With HSE06, we obtain for the (110) surface of Hf5Fe4Zn in P4/mmm (4.4 Å film) a work function of 3.92 eV.